Simulation summary

1. YScCSe (R3m), (11-20) surface, 5.4 Å film: DFT-HSE06 surface energy per unit area 1.43 J/m²
2. ScIn2AlN4 (Amm2), neutral In interstitial, 32-atom cell, from the pure elements: DFT-PBEsol defect formation energy 5.07 eV
3. monoclinic Au6In2Bi3Sb (Pm, no. 6): DFT-HSE06 N(E) within ~0.4 eV of EF 0.313 states/eV per atom
4. monoclinic InGa2AlO6 (C2/c, no. 15), (001)-oriented surface, 5.2 Å thick: DFT-PBEsol surface energy per unit area 1.17 J/m²
5. tetragonal MgNiSi (I4/mmm, no. 139), neutral V_Ni, calculated in a cell of 30 atoms: DFT-PBEsol N(E) within ~0.4 eV of EF 0.452 states/eV per atom
6. cubic V6RhPt (Pm-3, no. 200), Co_Rh, 1/4 substitution: MS0 N(E) within ~0.4 eV of EF 0.995 states/eV per atom
7. monoclinic Al4Ga2PN5 (C2, no. 5): optB88-vdW (remark: doubtful: it includes the strain energy of another functional's geometry) energy relative to the composition-weighted average of Al2GaP3 and Al2GaN3 in their Immm forms 212.7 meV/atom
8. ZnO2 (Pa-3), Fe substituting for Zn, 6.25% Fe: DFT-PBEsol total spin magnetic moment of the cell 4 μ_B, largest on-site spin moment 3.410 μ_B
9. cubic PdAl2 (Fm-3m, no. 225): TM (remark: doubtful) N(E) within ~0.4 eV of EF 0.349 states/eV per atom
10. ZrAuGa, film with its surfaces parallel to the (11-20) planes, ca. 9 Å thick, outermost gold exchanged for copper: DFT-r2SCAN N(E) within ~0.2 eV of EF 0.833 states/eV per atom
11. orthorhombic ordered TiBr0.5I2.5 (Amm2, no. 38), Se_I (site 2 of 3), 1/20 substitution: DFT (LDA) total spin magnetic moment of the cell 1.023 μ_B, largest on-site spin moment 0.360 μ_B
12. triclinic Au8ZnAl2 (P-1, no. 2): PET-OMAD-S (machine-learned potential) average volume per atom 16.6 Å^3/atom
13. orthorhombic CdZnSeTe (I212121, no. 24): DFT-r2SCAN calculated largest eigenvalue gap in the neighborhood of the Fermi level 1.258 eV, calculated E_gap (HOMO-LUMO) 1.258 eV
14. tetragonal AuAsO4 (I-4, no. 82): DFT-r2SCAN C44 30.76 GPa, Poisson's ratio (Hill) 0.242, longitudinal sound speed in the polycrystalline material 3.927 km s⁻¹, vt (polycrystal) 2.291 km s⁻¹, Debye temperature ΘD from the average sound velocity 316.7 K
15. monoclinic ordered In0.6Al0.4P (C2/m, no. 12), (010)-oriented surface, 3.7 Å thick: DFT-r2SCAN electron affinity (EA) 4.56 eV
16. CsSbF4 (C2), Br substituting for F (1-fold site), 1 in 16: optB88-vdW (remark: doubtful: it includes the strain energy of another functional's geometry) substitution energy 2.29 eV
17. monoclinic BiInSb2Se6 (Cm, no. 8), 2D form, number of layers: 2: DFT (LDA) (remark: doubtful) electron affinity (EA) 5.01 eV
18. Sr4Pd3Au5Sn2Ge6 (Fmm2): PET-OMAD-S (machine-learned potential) vt (polycrystal) 1.605 km s⁻¹, Debye temperature ΘD from the average sound velocity 194.6 K
19. orthorhombic ordered Hf1.5Ti1.5Al (Pmmm, no. 47), Sn_Al, 1/8 substitution: DFT-HSE06 N(E) within ~0.4 eV of EF 0.711 states/eV per atom
20. orthorhombic perovskite CaIrO3, (001)-oriented surface, 7.9 Å thick: DFT-HSE06 (remark: doubtful: it includes the strain energy of another functional's geometry) surface energy per unit area 1.62 J/m²
21. trigonal InGa6AlN8 (P3m1, no. 156), neutral V_Ga (site 2 of 6), relative to the pure elements, supercell of 48 atoms: DFT-r2SCAN defect formation energy 7.19 eV
22. CdSnO2 (P1), neutral Sn vacancy (site 1 of 3), 24-atom cell: DD-r2SCANH (remark: doubtful) total spin magnetic moment of the cell 0.500 μ_B, largest on-site spin moment 0.147 μ_B
23. YTi2Ga2 (I4/mmm), (100) surface, 4.0 Å film: DFT-r2SCAN surface energy per unit area 1.61 J/m²
24. tetragonal CuZn2GaTe4 (I-42m, no. 121), Se_Te, 1/20 substitution: DD-RSH-CAM calculated largest eigenvalue gap in the neighborhood of the Fermi level 2.004 eV, calculated E_gap (HOMO-LUMO) 2.004 eV